Calculated properties

When Zr at the coincidence interface of Rh(111) with Si-terminated 3C-SiC(111) (most stable site, one solute atom per 0.75 nm², matched at 4:3 surface cells, rotated by 30°, SiC strained by 0.7% and 0.7%) is calculated with r2SCAN meta-GGA (remark: an idealized interface, with no sites tried inside the SiC), the closest Zr-C separation at the solute atom is 2.55 Å, the closest Zr-Rh separation at the solute atom is 2.68 Å, the closest Zr-Si separation at the solute atom is 2.84 Å, the atoms-in-molecules (AIM) charge of the Zr solute atom is 1.75 e, the magnetic moment of the Zr solute (Hirshfeld) is 0.00 μB and the zirconium solute atomic volume from Voronoi analysis is 14.6 Å³.